Crystal; Symmetry; Functional; E_form [eV/atom]; expt.
hexagonal O3W; P63/m; HSE06; -2.00; O3W (P21/c): formation enthalpy = -201.45 kcal/mol, or -2.1839 eV/atom (298 K, yellow form)